First-principles data

compound	space group	system	method	calculated lowest direct band-gap energy E_dir [eV]
LiAgPb2Br6	R3, no. 146	lattice fixed to that of LiAgPb2Cl6	PBE0-1/3	5.316
cadmium pyrophosphate	C2/m, no. 12	lattice fixed to that of Co2P2O7	mTASK	6.761